Calculated properties

| formula | symmetry | case | method | remark | result |
|---|---|---|---|---|---|
| MgNH (magnesium imide) | P6/m | vacancy on the Mg sublattice (V_Mg), site 6j at 0.07 0.43 0, in equilibrium with the phases into which the crystal would decompose | r2SCAN with HSE06 band edges | - | defect formation energy at mid-gap 3.64 eV |
| Zr₃Al₃C₅ | P6₃/mmc | dilute O-for-C substitution (O_C) | DFT-r2SCAN | with a chemical potential of -0.48 eV for the replaced atom | E_sol relative to the pure solute element -4.20 eV |
| Rb₂ThF₆ | P6̄2m | interstitial H atom (Hᵢ), in the growth that favours it most | r2SCAN with HSE06 band edges | - | defect formation energy at mid-gap 1.11 eV |
| CaNiPt (011) surface | Imma | terminated by half a plane of Pt, with Ca beneath | DFT-r2SCAN | - | perpendicular relaxation of the outermost platinum atoms away from the slab's central plane -0.14 angstrom |
| orthorhombic barium carbonate | Pnma | interstitial Ba (Baᵢ) | r2SCAN with HSE06 band edges | further charges may be stable | number of singly occupied orbitals in the +2 charge state 0.00; number of singly occupied orbitals in the +1 charge state 1 |
| CsFeBP3O11 | Pnma | (001) surface, ending in 2 O over O | r2SCAN+U | - | perpendicular relaxation of the outermost oxygen atoms away from the slab's central plane -0.22 angstrom |
| UAs₂ (uranium diarsenide) | P4/nmm | (100) surface plane, UAs₂-terminated, with UAs₂ beneath | DFT-r2SCAN | - | sphere-integrated magnetisation of the outermost uranium atoms 2.05 Bohr magnetons |
| HfZrO₄ (HZO) | Pc | W-for-Hf substitution paired with a La-for-Zr substitution (W_Hf–La_Zr), an ordered alloy | DFT-HSE06 | - | E(+2/+1) - E_VBM 0.42 eV; E_CBM - E(+2/+1) 5.16 eV; E(+1/0) - E_VBM 3.19 eV; E_CBM - E(+1/0) 2.39 eV; E(0/-1) - E_VBM 3.74 eV; E_CBM - E(0/-1) 1.84 eV |